Simulation summary

Bi₄Mg₄CaBa [Cmmm, no. 65]
functional: r2SCAN
E_form: -0.65 eV atom⁻¹

Zn₃CrZr₄ [P4/mmm, no. 123]
functional: MACE-MPA-0 (machine-learned potential)
E_form: -0.17 eV atom⁻¹

Sn₂Ag₄Ba₂SeS₅Te₂ [P1, no. 1]
functional: PBEsol
E_form: -0.69 eV atom⁻¹

Sc2PtPd [Fm-3m]
functional: SevenNet-l3i5 (machine-learned potential)
E_form: -1.10 eV atom⁻¹

NaAlSe2 [I-42d]
functional: MACE-MPA-0+D3(BJ) (machine-learned potential)
E_form: -1.05 eV atom⁻¹

Al₄InP₄As [Imm2, no. 44]
functional: r2SCAN+D4
E_form: -0.63 eV atom⁻¹

Ga₂Au₃Y [C2/m, no. 12]
functional: r2SCAN-L
remark: doubtful: it includes the strain energy of another functional's geometry
E_form: -0.51 eV atom⁻¹

Bi₃Sb₃S₄Te₅ [P1, no. 1]
functional: PET-OMAD-S+D3(BJ) (machine-learned potential)
E_form: -0.25 eV atom⁻¹

Cd4SeSTe2 [I-4]
functional: r2SCAN
E_form: -0.65 eV atom⁻¹

NbCuO₃ [P1̄, no. 2]
functional: r2SCAN+D3(BJ)-ATM
E_form: -2.09 eV atom⁻¹

InMgPd₆ [Cmmm, no. 65]
functional: HSE06
remark: doubtful: it includes the strain energy of another functional's geometry
E_form: -0.63 eV atom⁻¹

Ga₂Au₃AgTi₂ [P4mm, no. 99]
functional: PBEsol
E_form: -0.25 eV atom⁻¹